Crystal; Space group; System; Functional; Remark; Result
lanthanum molybdenum oxide (La6MoO12); R-3, #148; temperature: 300; HSE06; -; "lattice thermal conductivity in its best direction at 300 K by the Boltzmann equation in HSE06 2.69 W/(m K); mean lattice thermal conductivity with one isotope of each element at 300 K by the Boltzmann equation in HSE06 2.39 W/(m K); share of the heat-carrying phonons' scattering that is by four-phonon collisions at 300 K by the Boltzmann equation in HSE06 6.0 %; free path beyond which half of the heat is carried at 300 K by the Boltzmann equation in HSE06 24.3 nm; lattice thermal conductivity along a at 300 K by the Boltzmann equation in HSE06 2.24 W/(m K); lattice thermal conductivity along b at 300 K by the Boltzmann equation in HSE06 2.24 W/(m K)"
In2GeSe; I-42d, #122; temperature: 300; HSE06; -; "lattice thermal conductivity in its best direction at 300 K by the Boltzmann equation in HSE06 5.87 W/(m K); mean lattice thermal conductivity with one isotope of each element at 300 K by the Boltzmann equation in HSE06 5.81 W/(m K); share of the heat-carrying phonons' scattering that is by four-phonon collisions at 300 K by the Boltzmann equation in HSE06 16.0 %; free path beyond which half of the heat is carried at 300 K by the Boltzmann equation in HSE06 109.7 nm; lattice thermal conductivity along a at 300 K by the Boltzmann equation in HSE06 5.87 W/(m K); lattice thermal conductivity along b at 300 K by the Boltzmann equation in HSE06 5.87 W/(m K)"
GdMnO3; Pnma; temperature: 300; HSE06; without scattering by spins; "lattice thermal conductivity in its best direction at 300 K by the Boltzmann equation in HSE06 6.89 W/(m K); mean lattice thermal conductivity with one isotope of each element at 300 K by the Boltzmann equation in HSE06 5.47 W/(m K); lattice thermal conductivity along a at 300 K by the Boltzmann equation in HSE06 4.36 W/(m K); lattice thermal conductivity along b at 300 K by the Boltzmann equation in HSE06 6.89 W/(m K); lattice thermal conductivity along c at 300 K by the Boltzmann equation in HSE06 5.03 W/(m K)"
PbIn5Sb3Te; P1, #1; temperature: 300; HSE06; "without scattering by electrons; metallic, and in good metals electrons carry most of the heat; the lattice part leaves out scattering by electrons, so may be too high"; "lattice thermal conductivity in its best direction at 300 K by the Boltzmann equation in HSE06 3.79 W/(m K); mean lattice thermal conductivity with one isotope of each element at 300 K by the Boltzmann equation in HSE06 3.68 W/(m K); lattice thermal conductivity along a at 300 K by the Boltzmann equation in HSE06 3.76 W/(m K); lattice thermal conductivity along b at 300 K by the Boltzmann equation in HSE06 3.62 W/(m K); lattice thermal conductivity along c at 300 K by the Boltzmann equation in HSE06 3.65 W/(m K)"
lead bismuth telluride (PbBi2Te4); R-3m, #166; temperature: 300; HSE06+D3; -; "lattice thermal conductivity in its best direction at 300 K by the Boltzmann equation in HSE06 2.09 W/(m K); mean lattice thermal conductivity with one isotope of each element at 300 K by the Boltzmann equation in HSE06 1.88 W/(m K); share of the heat-carrying phonons' scattering that is by four-phonon collisions at 300 K by the Boltzmann equation in HSE06 10.0 %; free path beyond which half of the heat is carried at 300 K by the Boltzmann equation in HSE06 21.5 nm; lattice thermal conductivity along a at 300 K by the Boltzmann equation in HSE06 2.09 W/(m K); lattice thermal conductivity along b at 300 K by the Boltzmann equation in HSE06 2.09 W/(m K)"
calcium tungsten oxide (Ca3WO6); P21/c, #14; -; HSE06; -; lattice thermal conductivity in its best direction at 300 K by the Boltzmann equation in HSE06 2.44 W/(m K)
Ba-Sn compound Ba3Sn2; P43212, #96; -; HSE06; -; lattice thermal conductivity in its best direction at 300 K by the Boltzmann equation in HSE06 0.70 W/(m K)
ilmenite-type SnZnO3; R-3, #148; -; HSE06; -; lattice thermal conductivity in its best direction at 300 K by the Boltzmann equation in HSE06 7.18 W/(m K)
YbTe; Fm-3m; -; HSE06; -; "lattice thermal conductivity in its best direction at 300 K by the Boltzmann equation in HSE06 6.97 W/(m K); rise in the lattice thermal conductivity in HSE06 at 300 K with one isotope of each element 1.31 %"
ordered Mg0.8Hg0.2S; R3m, #160; -; HSE06; -; lattice thermal conductivity in its best direction at 300 K by the Boltzmann equation in HSE06 11.02 W/(m K)
AgIn2AsS2; I-4m2; -; HSE06; -; lattice thermal conductivity in its best direction at 300 K by the Boltzmann equation in HSE06 3.23 W/(m K)
GaMg2AsN4; Pmn21, #31; -; HSE06; -; lattice thermal conductivity in its best direction at 300 K by the Boltzmann equation in HSE06 68.62 W/(m K)
magnesium mercury selenide (Mg2HgSe3); Cc, #9; temperature: 300; HSE06; -; "lattice thermal conductivity in its best direction at 300 K by the Boltzmann equation in HSE06 2.10 W/(m K); mean lattice thermal conductivity with one isotope of each element at 300 K by the Boltzmann equation in HSE06 1.87 W/(m K); share of the heat-carrying phonons' scattering that is by four-phonon collisions at 300 K by the Boltzmann equation in HSE06 22.9 %; free path beyond which half of the heat is carried at 300 K by the Boltzmann equation in HSE06 85.2 nm; lattice thermal conductivity along a at 300 K by the Boltzmann equation in HSE06 1.96 W/(m K); lattice thermal conductivity along b at 300 K by the Boltzmann equation in HSE06 1.58 W/(m K)"
Al4CO4; Cmc21, #36; temperature: 300, grain: 2000; HSE06; -; "lattice thermal conductivity in its best direction at 300 K by the Boltzmann equation in HSE06 60.63 W/(m K); mean lattice thermal conductivity with one isotope of each element at 300 K by the Boltzmann equation in HSE06 48.63 W/(m K); share of the heat-carrying phonons' scattering that is by four-phonon collisions at 300 K by the Boltzmann equation in HSE06 3.2 %; free path beyond which half of the heat is carried at 300 K by the Boltzmann equation in HSE06 204.4 nm; lattice thermal conductivity along a at 300 K by the Boltzmann equation in HSE06 60.63 W/(m K); lattice thermal conductivity along b at 300 K by the Boltzmann equation in HSE06 37.91 W/(m K)"
Zn3Hf2O7; Cmc21; temperature: 300; HSE06; -; "lattice thermal conductivity in its best direction at 300 K by the Boltzmann equation in HSE06 3.62 W/(m K); mean lattice thermal conductivity with one isotope of each element at 300 K by the Boltzmann equation in HSE06 3.54 W/(m K); share of the heat-carrying phonons' scattering that is by four-phonon collisions at 300 K by the Boltzmann equation in HSE06 6.6 %; free path beyond which half of the heat is carried at 300 K by the Boltzmann equation in HSE06 45.7 nm; lattice thermal conductivity along a at 300 K by the Boltzmann equation in HSE06 3.59 W/(m K); lattice thermal conductivity along b at 300 K by the Boltzmann equation in HSE06 3.62 W/(m K)"
BeB2C2; Pmmn; temperature: 300; HSE06; -; "lattice thermal conductivity in its best direction at 300 K by the Boltzmann equation in HSE06 185.41 W/(m K); mean lattice thermal conductivity with one isotope of each element at 300 K by the Boltzmann equation in HSE06 148.07 W/(m K); share of the heat-carrying phonons' scattering that is by four-phonon collisions at 300 K by the Boltzmann equation in HSE06 3.2 %; free path beyond which half of the heat is carried at 300 K by the Boltzmann equation in HSE06 200.7 nm; lattice thermal conductivity along a at 300 K by the Boltzmann equation in HSE06 185.41 W/(m K); lattice thermal conductivity along b at 300 K by the Boltzmann equation in HSE06 47.73 W/(m K)"